Computed values

In experiments on PbWO4 (I41/a), the band gap is 3.9 eV (scheelite).
Task: estimate the HSEsol result for scheelite-type lead tungsten oxide.
Answer: calculated E<sub>g</sub> 4.34 eV

In experiments on C (Fd-3m), the highest zone-centre phonon is 1332 cm⁻¹ (diamond, single crystal, Raman).
Task: estimate the LAK result for cubic C (carbon) [Fd-3m, no. 227] (remark: without LO-TO splitting).
Answer: top zone-centre optical mode 1342 cm-1